First-principles data

At the HSE06 level, HfPtGe [P-62m] shows a calculated electronic band gap of 0.00 eV.
At the GGA-PBEsol level, the (11-20) surface of BeHfSi [P63/mmc] (3.7 Å film) shows a calculated electronic band gap of 0.00 eV.
According to r²SCAN, a (100)-oriented Co3Pd surface [I4/mmm] (5.4 Å thin film) has a calculated electronic band gap of 0.00 eV.
At the HISS level, a (100)-oriented Cs3AgF4 surface [Immm] (4.0 Å thin film) shows a calculated electronic band gap of 4.37 eV.
According to HSE06, Zr3WN6 [Cmc2_1] has a calculated electronic band gap of 2.65 eV.
At the SCAN level, zinc-blende MgS shows a calculated electronic band gap of 4.14 eV.
According to r2SCAN+D3(BJ)-ATM, a (110)-oriented Nb5Mo3 surface [P4/mmm] (9.1 Å thin film) has a calculated electronic band gap of 0.00 eV.
According to optB88-vdW, a (100)-oriented SrMg2Zn2 surface [I4/mmm] (13.3 Å thin film) has a calculated electronic band gap of 0.00 eV.
According to HSE06, AcLaS4 [Cm] has a calculated electronic band gap of 2.97 eV.
At the r²SCAN level, a (001)-oriented Ba5As2 surface [C2/c] (8.6 Å thin film) shows a calculated electronic band gap of 0.00 eV.
According to vdW-DF3-opt1, ordered PbS0.25Se0.25Te0.5 [Cm] has a calculated electronic band gap of 0.47 eV.
According to GGA-PBEsol, fcc Al has a calculated electronic band gap of 0.00 eV. In experiments on it, the band gap is 0 eV (a metal, no gap).
According to r²SCAN, a (010)-oriented BiAsS3 surface [Pnma] (5.7 Å thin film) has a calculated electronic band gap of 1.32 eV.
At the HSE06 level, the (010) surface of Mn2TiS4 [Cm] (6.4 Å film) (remark: doubtful) shows a calculated electronic band gap of 0.28 eV.
At the r2SCAN+rVV10 level, a nanosheet of MnSeF [P3m1] (3 layers thick) shows a calculated electronic band gap of 0.00 eV.
At the GGA-PBEsol level, a (110)-oriented Pd4P surface [I4_1/a] (5.4 Å thin film) shows a calculated electronic band gap of 0.00 eV.
At the HSE12s level, FeIr2 [C2/m] (remark: not the ground state) shows a calculated electronic band gap of 0.00 eV.
According to HSE06, HgGePAs [Cc] has a calculated electronic band gap of 0.28 eV.
At the HISS level, the (001) surface of LiMnF4 [P21/c] (13.1 Å film) shows a calculated electronic band gap of 5.36 eV.
At the HSE06 level, the (100) surface of MnFe3 [I4/mmm] (5.1 Å film) shows a calculated electronic band gap of 0.00 eV.
At the DSH level, Ca2MgTe3 [Immm] shows a calculated electronic band gap of 2.66 eV.
At the HSE06 level, a (100)-oriented Ba6Au2Al surface [Fmmm] (5.7 Å thin film) shows a calculated electronic band gap of 0.00 eV.
According to GAM, a (100)-oriented BaMgAg2In surface [I-4m2] (6.8 Å thin film) has a calculated electronic band gap of 0.00 eV.
At the HSE06 level, a (11-20)-oriented Al2BP2As surface [P3m1] (9.2 Å thin film) shows a calculated electronic band gap of 1.19 eV.